First-principles data

Within r²SCAN+U, YBiCr2O6 [R3] is found to have a computed Eg of 2.71 eV.
Within hybrid DFT (HSE06), NiTcBr6 [No. 162] is found to have a computed Eg of 2.46 eV.
Within DFT (r2SCAN), copper metavanadate [No. 15] is found to have a computed Eg of 1.47 eV.
Within hybrid DFT (HSE06), MnP4O12 [P21/c] is found to have a computed Eg of 2.72 eV.
Lu2Ge2O7 [P41212] was studied in GW (G0W0 from r²SCAN), where its computed Eg equals 6.52 eV.
Within hybrid DFT (HSE06), Cr8N [No. 136] is found to have a computed Eg of 0.00 eV.
Within hybrid DFT (HSE06), Sr7CaMnTi7O24 [No. 160] is found to have a computed Eg of 3.28 eV.
C9H14N4NiS4 [No. 2] was studied in r²SCAN+rVV10, where its computed Eg equals 2.06 eV.
Hf2Ru5B4 [No. 55] was studied in DFT (r2SCAN), where its computed Eg equals 0.00 eV.
CsCu2PuCl8 [No. 164] was studied in hybrid DFT (HSE06), where its computed Eg equals 0.52 eV.
Within hybrid DFT (HSE06), ErPSe4 [No. 2] (remark: 4f levels left out) is found to have a computed Eg of 1.95 eV.
Within GW (G0W0 from r²SCAN), CaAg2O4 [No. 88] is found to have a computed Eg of 2.42 eV.
Sc6SnSi2Se3 [No. 12] was studied in hybrid DFT (HSE06), where its computed Eg equals 0.00 eV.
barium pyroborate [No. 71] was studied in DFT (r2SCAN), where its computed Eg equals 3.47 eV.
Ag3Sc(AsO4)2 [C2/m] was studied in hybrid DFT (HSE06), where its computed Eg equals 2.64 eV.
TaFe2Pd8 [No. 12] was studied in DFT (r2SCAN), where its computed Eg equals 0.00 eV.